Computed values

| Crystal | Case | Functional | Remark | Result |
|---|---|---|---|---|
| the transition state of the gas-phase reaction SiCl3(CH2CH2CH3) + Si(NH2)4 → Si(NH2)3(NHSiCl2(CH2CH2CH3)) + HCl | singlet path, step 2 of 2; second reactant: a molecular model of an amino group; surface modeled: silicon nitride | ωB97X-D3(BJ) | - | d(H–Cl) for the bond formed by the reaction 1.63 angstrom; Mayer bond order of the new H–Cl bond made by the reaction 0.53 |
| amorphous SiO2 with 4.1 OH per nm² | reaction O-H* + AlMe2(OiPr) → O-AlMe2* + iPrOH (AlMe2(OiPr) = isopropoxodimethylaluminium), 1.45 nm² cell, gas at 10 Pa | transition-state theory on HSE06-D3(BJ)//r2SCAN+rVV10 | r2SCAN+rVV10 missed its lab check on sticking probabilities; an upper limit; no saddle was found; one patch of a glass that a learned potential made; the slab has a lower form | log₁₀ of the net reaction rate per surface site (s⁻¹) at 150 °C, side reactions ignored 4.4; log₁₀ of the net reaction rate per surface site (s⁻¹) at 250 °C, side reactions ignored 4.3; log₁₀ of the net reaction rate per surface site (s⁻¹) at 350 °C, side reactions ignored 4.3; log₁₀ of the net reaction rate per surface site (s⁻¹) at 450 °C, side reactions ignored 4.3 |